| compound | case | theory | remark | net s spin on the atom (in its PAW sphere) [electrons] | net p spin on the atom (in its PAW sphere) [electrons] | net d spin on the atom (in its PAW sphere) [electrons] |
|---|---|---|---|---|---|---|
| amorphous InGaZnO₄ (a-InGaZnO₄) | In atom (neighbours O at 2.11, 2.15, 2.17, 2.19 and 2.24 Å; nearest metal Zn at 3.13 Å; 2.07 Å from the defect) with the most spin in its sphere at an O vacancy (charge +1; the missing O was bonded to 3 In and 1 Ga; nearest metals In at 2.1 Å, In at 2.3 Å, Ga at 2.3 Å, In at 2.5 Å and Ga at 3.4 Å) | HSE06 on r²SCAN geometries | a learned potential made the glass; it may ionize in a larger cell; this form is never the stable one in HSE06 | 0.054 | 0.020 | 0.004 |